DFT results

Within r2SCAN, Ca2H3Cl in P-3m1, No. 164 is found to have a calculated band gap Eg of 2.07 eV.

The (1 1 0) surface plane of PtRh2Ir in P4/mmm, No. 123 (t_film = 5.7 Å) was studied in HSEsol+SOC, where its calculated band gap Eg equals 0.00 eV.

A sheet of BiSb2GaSe6 in Cm (2 layers) was studied in r²SCAN+rVV10, where its calculated band gap Eg equals 0.66 eV.

Cr8Ru5 in R-3m was studied in PBEsol, where its calculated band gap Eg equals 0.00 eV.

Within r2SCAN, α-lanthanum disulphide in P2_1/c, No. 14 is found to have a calculated band gap Eg of 0.95 eV.

Within HSE06, the (0 1 0) surface plane of SrN6 in Fddd, No. 70 (t_film = 8.6 Å) is found to have a calculated band gap Eg of 4.78 eV.

Within HSE06, Ga3In3NP4As in P1, No. 1 is found to have a calculated band gap Eg of 1.06 eV.

Within HSE06, AlAuY in Pnma, No. 62 is found to have a calculated band gap Eg of 0.00 eV.

The (0 1 0) surface plane of InHg2AgS4 in Cm, No. 8 (t_film = 10.3 Å) was studied in HSEsol, where its calculated band gap Eg equals 1.71 eV.

The (1 1 0) surface plane of V2HfO6 in C2/m, No. 12 (t_film = 9.7 Å) was studied in HSE06, where its calculated band gap Eg equals 2.89 eV.

The (1 0 0) surface plane of AlGa3Sc2N6 in C2/m, No. 12 (t_film = 13.6 Å) was studied in rev-vdW-DF2, where its calculated band gap Eg equals 1.08 eV.

The (0 1 0) surface plane of IrV5 in Cmmm, No. 65 (t_film = 12.5 Å) was studied in HSE06, where its calculated band gap Eg equals 0.00 eV.

The (1 0 0) surface plane of PdRb2Se2 in Immm, No. 71 (t_film = 7.6 Å) was studied in HSE06, where its calculated band gap Eg equals 0.87 eV.

The (001) surface of Au3In in Pmmn (10.3 Å film) was studied in HSE06, where its calculated band gap Eg equals 0.00 eV.

Within PBEsol, a thin film exposing the (100) face of AlNiCoRu (thickness of about 7 Å, with substitution of the outermost Al by Pt) is found to have a calculated band gap Eg of 0.00 eV.

Within BLYP, ordered Hf0.5Ti0.5S2 in P2_1, No. 4 is found to have a calculated band gap Eg of 0.37 eV.